First-principles data

SrGe2O5 (space group #2)
functional: DFT (r2SCAN)
shear modulus: 58.3 GPa
Young's modulus: 151 GPa
Poisson ratio: 0.29
density: 5.43 g/cm³
hydrostatic bulk modulus: 108 GPa
universal anisotropy index: 2.7